Calculated properties

formula, symmetry, functional, ω_p [eV], rms electron group velocity at E_F [×10⁵ m/s], product of resistivity and mean free path [×10⁻¹⁶ Ω m²], "ħω_p,min [eV]", largest intraband plasma frequency [eV], resistivity × MFP along the best axis [×10⁻¹⁶ Ω m²]
orthorhombic MgRuO₄, Pnc2, DFT (r2SCAN), 0.91, 1.29, 82.4, 0.78, 1.03, 72.7
monoclinic Ti₄Ta₄Mo₃, C2/m, DFT (r2SCAN), 3.45, 2.80, 12.7, 2.54, 4.22, 8.59
orthorhombic V₃Co₂Pt₃, Pmmm, DFT (r2SCAN), 2.97, 2.52, 15.7, 2.91, 3.01, 15.4
orthorhombic YIrGe, Pnma, DFT (r2SCAN), 2.66, 4.02, 29.8, 2.11, 2.92, 23.2
tetragonal ZrCoRuSi₂, I4̄m2, DFT (r2SCAN), 4.44, 5.22, 13.9, 3.81, 5.48, 9.98
tetragonal ordered Hf₀.₂Ti₀.₈Zn, P4/mmm, DFT (r2SCAN), 1.61, 2.56, 51.6, 1.53, 1.65, 50.0
CsCaMn2Br8, P-3, r²SCAN+U+rVV10, 0.81, 1.00, 83.2, 0.73, 0.84, 78.4
orthorhombic La₂Mg₄PdPt, Amm2, DFT (r2SCAN), 3.11, 4.00, 22.4, 2.00, 4.09, 14.2
Pd2Cu2Ag3, Cmmm, DFT (r2SCAN), 6.27, 8.68, 11.3, 5.73, 6.96, 8.26
tetragonal ordered Mg₀.₅Zn₀.₅Pd, P4/mmm, DFT (r2SCAN), 6.21, 9.99, 13.5, 5.39, 7.58, 9.18
tetragonal PaPd₆Cu, P4/mmm, DFT (r2SCAN), 3.47, 5.16, 23.2, 3.27, 3.57, 22.0
tetragonal Sr₂Ir₃ZnSi₄, P4̄m2, DFT (r2SCAN), 4.28, 4.71, 13.4, 2.81, 4.85, 10.5
monoclinic PdAu₄Zn, C2/m, DFT (r2SCAN), 7.16, 10.3, 10.2, 6.72, 7.41, 9.47
orthorhombic V₁₂PtGe₃, Pmmm, DFT (r2SCAN), 2.13, 1.49, 17.8, 1.93, 2.23, 15.8
orthorhombic IrCuZn₄, Cmcm, DFT (r2SCAN), 4.65, 7.09, 16.9, 3.78, 5.61, 11.7
monoclinic La₂PdSi₂, C2/m, DFT (r2SCAN), 1.68, 2.61, 50.7, 1.30, 1.97, 41.9
orthorhombic TmCoSi₂, Cmcm, DFT (r2SCAN), 4.85, 5.83, 12.5, 2.82, 6.00, 8.32
orthorhombic Ca₆InGa₂, Immm, DFT (r2SCAN), 2.20, 2.83, 34.3, 1.79, 2.82, 29.0
BaZnGe, P63/mmc, DFT (r2SCAN), 1.54, 3.56, 84.0, 0.92, 1.77, 68.8
orthorhombic AuRhSnS₃, Cmcm, DFT (r2SCAN), 1.54, 2.57, 58.7, 1.38, 1.73, 50.0
tetragonal Sm₂Pd₂Pb, P4/mbm, DFT (r2SCAN), 3.99, 5.34, 17.6, 3.44, 4.91, 13.7
tetragonal Ni₄IrPt₅, P4/mmm, DFT (r2SCAN), 5.70, 3.85, 6.78, 4.59, 6.19, 5.79
monoclinic Y₄COS₂, P2/m, DFT (r2SCAN), 3.91, 5.84, 19.9, 3.69, 4.18, 17.8
monoclinic Ca₂InBiSb, P2₁/m, r²SCAN+rVV10, 4.10, 10.6, 32.0, 0.53, 5.18, 20.2
tetragonal Pr₂Pd₂In, P4/mbm, DFT (r2SCAN), 3.54, 4.39, 18.9, 3.34, 3.89, 17.1
orthorhombic FePt₃, Pmmn, DFT (r2SCAN), 4.60, 4.34, 12.4, 4.23, 4.87, 11.8
La5InTe4, I4/m, r²SCAN+rVV10, 2.91, 5.03, 30.1, 2.73, 3.24, 24.6
monoclinic La₂Zn₂Ga, C2/m, DFT (r2SCAN), 2.17, 2.87, 31.6, 1.98, 2.44, 26.1
Ba7Sn3N2, Cmmm, DFT (r2SCAN), 0.98, 3.42, 185, 0.55, 1.20, 130
monoclinic Ba₈Rh₂N, C2/m, r²SCAN+rVV10, 1.33, 2.17, 64.4, 1.18, 1.43, 56.4
orthorhombic Sc₂RhPtIn₄, Amm2, DFT (r2SCAN), 4.01, 4.93, 15.8, 3.81, 4.26, 14.4
NbMoC, Fdd2, DFT (r2SCAN), 4.06, 4.28, 13.6, 3.42, 4.52, 11.2